First-principles data

We ran LDA on Ge at the Co position in CaF2-type CoSi<sub>2</sub> (on 1 of 8 sublattice sites) and found that its N(E) within ~0.4 eV of E<sub>F</sub> is 0.238 states/eV per atom.
We ran PBEsol on C substituting for N in Sr4CaB3N6 (Im-3m) (1 in 12) and found that its N(E) within ~0.4 eV of E<sub>F</sub> is 0.321 states/eV per atom.
We ran r²SCAN+SOC on neutral W on the Mo site (next to 2 Ta and 6 W) in orthorhombic TaW<sub>5</sub>Mo<sub>6</sub> (Immm) (24-atom supercell) and found that its N(E) within ~0.4 eV of E<sub>F</sub> is 0.429 states/eV per atom.
We ran optPBE-vdW on trigonal TaNbC (P3m1) and found that its N(E) within ~0.4 eV of E<sub>F</sub> is 0.363 states/eV per atom.
When Pb substituting for V (14-fold site) in Ta3NbV6Si6 (Amm2) (16.7% Pb) is calculated with r²SCAN+SOC, the N(E) within ~0.4 eV of E<sub>F</sub> is 0.645 states/eV per atom.
When PtPd12Bi3 (P4/mmm) is calculated with MS-B86bl, the N(E) within ~0.4 eV of E<sub>F</sub> is 0.787 states/eV per atom.
When cubic Y<sub>2</sub>ZnIn (Fm-3m) is calculated with HSE12s, the N(E) within ~0.4 eV of E<sub>F</sub> is 0.547 states/eV per atom.
When monoclinic Mo<sub>2</sub>STe<sub>2</sub>Se (Pm) is calculated with rev-vdW-DF2, the N(E) within ~0.4 eV of E<sub>F</sub> is 0.351 states/eV per atom and the formation energy referenced to the Pm phases of Mo<sub>2</sub>STe<sub>3</sub> and Mo<sub>2</sub>SSe<sub>3</sub> is -37.93 meV per atom.
We ran rMS-RPBEl on the neutral Nb self-interstitial in trigonal TaNbC<sub>2</sub> (P31m) (36-atom supercell) and found that its N(E) within ~0.4 eV of E<sub>F</sub> is 0.465 states/eV per atom.
When tetragonal Ag<sub>2</sub>CuAlSe<sub>4</sub> (I-4) is calculated with HSE06, the N(E) within ~0.4 eV of E<sub>F</sub> is 0.548 states/eV per atom.
We ran PBEsol on trigonal Ti<sub>6</sub>Ta<sub>2</sub>Mo (P-3) and found that its N(E) within ~0.4 eV of E<sub>F</sub> is 1.214 states/eV per atom.
When Pt6Ni5Al (C2/m) is calculated with PBEsol+SOC, the N(E) within ~0.4 eV of E<sub>F</sub> is 1.368 states/eV per atom.
We ran WC on Sb at the Sn position (site 1 of 2) in orthorhombic Ba<sub>2</sub>AuSn<sub>3</sub> (Fmmm) (on 1 of 12 sublattice sites) and found that its N(E) within ~0.4 eV of E<sub>F</sub> is 0.378 states/eV per atom.
When hexagonal La<sub>3</sub>NiIr<sub>2</sub>Zn<sub>3</sub> (P-62m) is calculated with MS-B86bl, the N(E) within ~0.4 eV of E<sub>F</sub> is 0.557 states/eV per atom and the formation energy referenced to the P-62m phases of LaIrZn and LaNiZn is -15.09 meV per atom.
When Ge5Si4C (Imm2) is calculated with r²SCAN+SOC, the N(E) within ~0.4 eV of E<sub>F</sub> is 0.057 states/eV per atom.
When a neutral Mg vacancy in Mg6GaO8 (Fm-3m) (30-atom cell) is calculated with vdW-DF-C09, the N(E) within ~0.4 eV of E<sub>F</sub> is 0.743 states/eV per atom.